DFT results

Within PBE against the same mixture, LiCaRhCl6 (space group P-31c) (compare: mixture) is found to have a PBE energy relative to the mixture of competing phases of 49 meV/atom. Within PBE against the same mixture, calcium pentafluoroaluminate (CaAlF5) (space group Pnma) (compare: mixture) is found to have a PBE energy relative to the mixture of competing phases of -16 meV/atom. Cs2RbCaF5 (space group Pmm2) (compare: mixture) was studied in PBE against the same mixture, where its PBE energy relative to the mixture of competing phases equals 17 meV/atom. NbNi5Te2 (space group I4/mmm) (compare: mixture) was studied in PBE against the same mixture, where its PBE energy relative to the mixture of competing phases equals 5 meV/atom.